First-principles data

We ran DFT-r2SCAN on Hf substituting for Ni at the NiSi(100)/Si(111) interface (0.65×10¹⁴ atoms/cm²) (remark: another sort of site lies lower; an idealized interface; this method failed its lab check) and found that its dopant-induced shift of the electron Schottky barrier is 0.03 eV.
We ran DFT-HSE06 on Se in place of Si at the interface of C54-TiSi2(311) on Si(111) (1.3×10¹⁴ per cm²) (remark: an idealized interface; the same calculation in r2SCAN failed its lab check) and found that its dopant-induced shift of the electron Schottky barrier is -0.02 eV.
When Si→Al substitution at the NiSi2(110)/Si(110) junction interface (1.59×10¹⁴ atoms/cm²) is calculated with DFT-r2SCAN (remark: an idealized interface; this method failed its lab check), the dopant-induced shift of the electron Schottky barrier is -0.02 eV.
We ran DFT-r2SCAN on Ti_Ni substitutional defect at the interface between NiSi(001) and Si(001) (1.12×10¹⁴ atoms/cm²) (remark: an idealized interface; this method failed its lab check) and found that its dopant-induced shift of the electron Schottky barrier is -0.06 eV.
When H as an interstitial at the interface of NiGe(212) on Ge(001) (1.55×10¹⁴ per cm²) is calculated with DFT-HSE06 (remark: a coarse k-mesh; an idealized interface; the same calculation in r2SCAN failed its lab check), the dopant-induced shift of the electron Schottky barrier is -0.09 eV.
When Pd/GaAs junction, Pd(001) on GaAs(001), with Be_Ga at the interface (1.56×10¹⁴ atoms/cm²) is calculated with DFT-r2SCAN (remark: a nearly equal site gives another shift; a lone dopant may differ; an idealized interface; this method failed its lab check on Si and Ge), the dopant-induced shift of the electron Schottky barrier is -0.02 eV.
We ran DFT-HSE06 on interfacial tellurium impurity on germanium lattice sites, NiGe(010) on Ge(001) (1.55×10¹⁴ atoms/cm²) (remark: a coarse k-mesh; a lone dopant may differ; an idealized interface; the same calculation in r2SCAN failed its lab check) and found that its dopant-induced shift of the electron Schottky barrier is -0.34 eV.
When Si in place of Ga at the interface of Au(001) on GaAs(001) (0.78×10¹⁴ per cm²) is calculated with DFT-r2SCAN (remark: an idealized interface; this method failed its lab check on Si and Ge), the dopant-induced shift of the electron Schottky barrier is -0.06 eV.
We ran DFT-r2SCAN on As-terminated ErAs(001)/GaAs(001) heterointerface with Ge substituted for Ga (1.56×10¹⁴ atoms/cm²) (remark: the Fermi level reaches a band edge; a lone dopant may differ; an idealized interface; this method failed its lab check on Si and Ge) and found that its dopant-induced shift of the electron Schottky barrier is -0.47 eV.
When O interstitial at the NiGe/Ge interface with NiGe(101) ∥ Ge(111) (1.79×10¹⁴ atoms/cm²) is calculated with DFT-r2SCAN (remark: another sort of site lies lower; the Fermi level reaches a band edge; an idealized interface; this method failed its lab check), the dopant-induced shift of the electron Schottky barrier is 0.07 eV.
When interstitially incorporated Cl at the TiSi2(311)/Si(111) interface, TiSi2 in the C54 phase (1.3×10¹⁴ atoms/cm²) is calculated with DFT-HSE06 (remark: another sort of site lies lower; an idealized interface; the same calculation in r2SCAN failed its lab check), the dopant-induced shift of the electron Schottky barrier is -0.01 eV.
We ran DFT-r2SCAN on La in place of Ni at the interface of NiSi(100) on Si(111) (0.65×10¹⁴ per cm²) (remark: another sort of site lies lower; an idealized interface; this method failed its lab check) and found that its dopant-induced shift of the electron Schottky barrier is 0.02 eV.
We ran DFT-r2SCAN on substitutional As on the Si site at the Ti3SiC2(0001)/4H-SiC(0001) interface (3.05×10¹⁴ atoms/cm²) (remark: carriers limit the shift; a lone dopant may differ; an idealized interface; this method failed its lab check on Si and Ge) and found that its dopant-induced shift of the electron Schottky barrier is -0.49 eV.
When Sb in place of Si at the interface of Er3Si5(0001) on Si(111) (0.65×10¹⁴ per cm²) is calculated with DFT-r2SCAN (remark: the Fermi level reaches a band edge; an idealized interface; this method failed its lab check), the dopant-induced shift of the electron Schottky barrier is -0.04 eV.
When substitutional Ga on the Si site at the type-A CoSi2/Si(111) interface (0.65×10¹⁴ atoms/cm²) is calculated with DFT-r2SCAN (remark: an idealized interface; this method failed its lab check), the dopant-induced shift of the electron Schottky barrier is 0.04 eV.
We ran DFT-r2SCAN on Ge→N substitution at the NiGe(001)/Ge(001) junction interface (1.03×10¹⁴ atoms/cm²) (remark: another sort of site lies lower; the Fermi level reaches a band edge; an idealized interface; this method failed its lab check) and found that its dopant-induced shift of the electron Schottky barrier is -0.08 eV.
When interfacial nitrogen impurity on silicon lattice sites, MoSi2(110) on Si(001) (1.12×10¹⁴ atoms/cm²) is calculated with DFT-HSE06 (remark: another sort of site lies lower; a coarse k-mesh; an idealized interface; the same calculation in r2SCAN failed its lab check), the dopant-induced shift of the electron Schottky barrier is -0.07 eV.
We ran DFT-r2SCAN on O interstitial at the NiSi/Si interface with NiSi(100) ∥ Si(111) (0.65×10¹⁴ atoms/cm²) (remark: another sort of site lies lower; an idealized interface; this method failed its lab check) and found that its dopant-induced shift of the electron Schottky barrier is 0.01 eV.
We ran DFT-HSE06 on O in an interstitial site at the interface between TiN(001) and the Si(001) substrate (1.35×10¹⁴ atoms/cm²) (remark: a coarse k-mesh; an idealized interface; the same calculation in r2SCAN failed its lab check) and found that its dopant-induced shift of the electron Schottky barrier is -0.01 eV.
When O as an interstitial at the interface of TiSi(010) on Si(110) (0.8×10¹⁴ per cm²) is calculated with DFT-r2SCAN (remark: a nearly equal site gives another shift; an idealized interface; this method failed its lab check), the dopant-induced shift of the electron Schottky barrier is 0.02 eV.
We ran DFT-HSE06 on Ge→In substitution at the NiGe(001)/Ge(001) junction interface (1.03×10¹⁴ atoms/cm²) (remark: the Fermi level reaches a band edge; a coarse k-mesh; this method puts another site lower; an idealized interface; the same calculation in r2SCAN failed its lab check) and found that its dopant-induced shift of the electron Schottky barrier is 0.01 eV.
When interfacial arsenic impurity on silicon lattice sites, TiSi(010) on Si(110) (0.8×10¹⁴ atoms/cm²) is calculated with DFT-r2SCAN (remark: an idealized interface; this method failed its lab check), the dopant-induced shift of the electron Schottky barrier is 0.03 eV.
When Al substituting for Ge or Si at the CoSi2(001)/Si0.5Ge0.5(001) interface (1.62×10¹⁴ atoms/cm²) is calculated with DFT-HSE06 (remark: an idealized interface; the same calculation in r2SCAN failed its lab check), the dopant-induced shift of the electron Schottky barrier is 0.18 eV.
When Al in place of Ge or Si at the interface of NiSi0.5Ge0.5(010) on Si0.5Ge0.5(001) (0.81×10¹⁴ per cm²) is calculated with DFT-r2SCAN (remark: the Fermi level reaches a band edge; an idealized interface; this method failed its lab check), the dopant-induced shift of the electron Schottky barrier is 0.01 eV.